DFT results

monoclinic HfO<sub>2</sub>(010) sandwiched between TiN(001) electrodes with an excess of 3.7 O atoms/nm², Hf atom (bonded to 1 N at 1.99 Å and 5 O at 2.04 to 2.36 Å; bonded to the added N; 3.0 Å into the monoclinic HfO2(010) from the electrode's outer plane) at interstitial N (1.7 Å into the monoclinic HfO2(010) from the electrode's outer plane) in a stack | r2SCAN ΔSCF (remark: atoms' shifts narrowly missed their lab check; one small model of the interface; includes a wider rearrangement of the stack; the oxide's binding energies are probably too high) | ΔBE (Hf 4f, Fermi-referenced solid minus vacuum-referenced HfF<sub>4</sub> gas) -9.22 eV